First-principles data

* Ba2SrTi3O9 (space group P4/mmm): PBEsol lattice constant a 3.944 Å, lattice constant c 11.83 Å, density 5.863 g/cm³, mean distance to the nearest neighbour 2.125 Å
* PtPdGeSi (space group Pm), (010) plane strained biaxially by +3%: PBEsol lattice constant a 5.846 Å, lattice constant b 3.409 Å, lattice constant c 6.252 Å, density 10.72 g/cm³, mean distance to the nearest neighbour 2.480 Å, shortest distance from Pd to its first shell of neighbours 2.450 Å